Calculated properties

a Ru adatom on Ag(110) was studied in transition-state theory on r2SCAN+rVV10 (remark: this method missed its lab check on barriers; the adatom is metastable, as it's lower once it enters or rearranges the surface), where its jump rate per path along the easiest diffusion direction at 25 °C equals 74000 s⁻¹, its jump rate per path along the easiest diffusion direction at 100 °C equals 2.4e+06 s⁻¹, its jump rate per path along the easiest diffusion direction at 250 °C equals 1.3e+08 s⁻¹ and its jump rate per path along the easiest diffusion direction at 400 °C equals 1.1e+09 s⁻¹.
the reaction CH2C(CH2)NCHC* → CH2C(CH2)N* + CHC* on Ni-terminated δ-Ni2Si(100) (axes b < a < c) was studied in harmonic transition-state theory on rev-vdW-DF2 (remark: this method missed its lab check on barriers), where its 300 °C reverse rate constant per site at unit coverages, log10(k/s⁻¹) equals 2.2.
A Zn atom (bonded to 4 O; to 5 O without the defect; 2.37 Å from the defect) at an O vacancy holding two H (charge +2; as one H on metal and a hydroxyl; the missing O was bonded to 1 In, 1 Ga and 2 Zn; nearest metals Ga at 1.8 Å, Zn at 2.1 Å, In at 2.5 Å, Zn at 2.9 Å and Zn at 3.5 Å) in amorphous InGaZnO_x (In/Ga/Zn molar ratio 4/2/3) was studied in HSE06 on r2SCAN geometries (remark: such values missed their lab check; a learned potential made the glass), where its electric quadrupole interaction constant C_Q(⁶⁷Zn) equals -14.8 MHz.
the adsorbed F atom on suspended single-layer penta-PdS$_2$ was studied in hybrid DFT (HSE06), where its thermodynamically stable charge state with the Fermi level at mid-gap equals 0.00 e, its upper end of the range of stable charges equals 1 e and its most negative stable charge state equals -1 e.
HfO$_2$ (polar orthorhombic Pca2₁) doped with Co on 3.12% of the cation sublattice and charge-balanced by vacancies on 1.56% of O sites (cell relaxed to zero stress, single Hf$_{31}$CoO$_{63}$ SQS, all units switched together via the tetragonal structure) was studied in DFT (PBEsol) (remark: the same calculation in r2SCAN+rVV10 missed its lab check; real films switch at far lower fields), where its intrinsic coercive field from the maximum slope of the switching path, forward equals 15.3 MV/cm and its intrinsic E$_c$ from the steepest slope of the path (backward) equals 13.5 MV/cm.
an overlayer of OH on Si-terminated CoSi$_2$(111) (1.12 nm² of surface per periodic cell) was studied in rev-vdW-DF2 (remark: not checked against measurements; the surface itself rearranges; lies above a mixture of thinner and denser layers in rev-vdW-DF2; may be far too high, as forms that rebuild the surface were set aside), where its average formation energy per adsorbed species at 16.1 per square nanometre, relative to H$_2$O and H$_2$ in the gas phase equals -0.80 eV.
the gas-phase dissociative electron attachment e⁻ + SiH3(OCH2CF3) → SiH2(OCH2CF3) + H⁻ was studied in r2SCAN-D4//ωB97X-D3(BJ) (remark: not checked against measurements), where its thermochemical onset at 0 K equals 3.05 eV.
Within HSE06 on r2SCAN geometries, an O atom (bonded to 1 In, 1 Ga and 1 Zn; to 2 In, 1 Ga and 1 Zn without the defect; 3.75 Å from the defect) at an O vacancy holding one H (charge -1; as H on metal; the missing O was bonded to 2 In, 1 Ga and 1 Zn; nearest metals Zn at 1.7 Å, Ga at 1.7 Å, In at 2.0 Å, In at 2.3 Å and Zn at 3.2 Å) in amorphous phase of InGaZnO$_4$ (3 K/ps quench) (remark: such values missed their lab check; a learned potential made the glass; it may ionize in a larger cell; metals trap two of the electrons, and in HSE06 such forms are almost never as stable as charge +1) is found to have a ¹⁷O NMR quadrupolar coupling parameter C_Q of 4.38 MHz.
Within r2SCAN on PBEsol geometries, randomly distributed H interstitials in scandium trialuminide (Pm$\bar{3}$m, #221) (concentration of 2.9 per 100 lattice sites, initially placed at the site identified by a DFT search) (remark: the interstitials may not be on their most stable site) is found to have a rough proportion of the projected density of states (PDOS) at the Fermi energy due to scandium of 70 %, a rough proportion of the projected density of states (PDOS) at the Fermi energy due to aluminum of 29 % and a rough proportion of the projected density of states (PDOS) at the Fermi energy due to hydrogen of 0.0 %.
Within CCSD(T)//ωB97X-D3(BJ), the gas-phase ion-pair formation e⁻ + ZrCp(NH2) → ZrCp⁺ + NH2⁻ + e⁻ (remark: not checked against measurements) is found to have a thermochemical onset at 0 K of 9.22 eV.
cleavage of hydrogen from surface-bound N(CH$_3$)$_2$, with CH$_3$NCH$_2$ and H both staying adsorbed, on θ-CuAl$_2$(001) terminated by aluminum was studied in rev-vdW-DF2 (remark: not checked against measurements), where its reaction energy with each species adsorbed separately equals -0.22 eV.
The reaction O-H* + Ru(EtCp)2 → O-Ru(EtCp)* + EtCpH (Ru(EtCp)2 = bis(ethylcyclopentadienyl)ruthenium) at a full inhibitor layer of butanoic acid (bound by nPrCOOH + OH* → C4H7O2* + H2O; 0.7 per nm²) on methylated a-SiO$_2$ representing SiOCH, with surface densities of 2.8 nm⁻² for Si-CH$_3$ and 1.4 nm⁻² for OH (cell footprint 1.45 nm²) was studied in r2SCAN+rVV10 (remark: not checked against measurements; one patch of a glass that a learned potential made; the slab may have a lower form), where its E$_{TS}$ relative to the separated reactants equals 1.75 eV, its E$_{TS}$ − E$_{IS}$, with the adsorbed state as initial state (IS) equals 2.44 eV, its TS energy on the inhibited surface relative to that on the uninhibited surface, each at its best site equals 0.57 eV, its energy of the adsorbed products relative to the separated reactants equals 1.01 eV and its reaction energy to the fully separated products, referenced to the separated reactants equals 2.53 eV.